Computed values

SrCuPF (#129) was studied in r2SCAN+rVV10, for the best-conducting or the mean polarisation, where its energy of the lowest plasmon for the best-conducting or the mean polarisation equals 1.75 eV.

SrHgO₂ (#166) was studied in DD-RSH-CAM with spin-orbit coupling, where its calculated excess of the least direct gap over the band gap by DD-RSH-CAM equals 0.18 eV.

Within r²SCAN, the (213) LiAl₃ surface (#139) is found to have a surface energy of 0.82 J/m².

Mg₂Ti₃O₈ (#31) was studied in r2SCANh, where its volume equals 10.8 Å³ per atom.

K6LiCu3Si2As6 (R32) was studied in r²SCAN, where its calculated Kane energy of the transition across the least direct gap equals 0.07 eV.

Within r2SCAN+rVV10, with PBEsol+U's ε∞, MnSb₂S₄ (#166) is found to have a highest vibration at Γ, with the longitudinal shift of 300 cm⁻¹ and a largest principal refractive index of 3.90.

Within r²SCAN, the (0001) LiSc₂Ni₂CuSn₂ surface (#160) (spin-restricted) is found to have a surface energy of 1.23 J/m².

Within r²SCAN, the (100) surface of MgTiSb2O8 (Cmmm) is found to have an ionization potential of 8.05 eV.

Within r²SCAN, Cu₂HgSiSe₂S₂ (#5) is found to have a lattice thermal conductivity in its best direction at 300 K by the Boltzmann equation in r2SCAN of 1.51 W/(m K).

NaPdCd₁₀In₂ (#72) (spin-restricted) was studied in r²SCAN, where its formation energy equals -0.13 eV per atom.

Co₂TeO₆ (#136) was studied in r²SCAN, where its formation energy equals -1.19 eV per atom.

Within r²SCAN, the (11-23) surface of Li3Pd2Be13 (P-6m2) is found to have a surface energy of 1.94 J/m².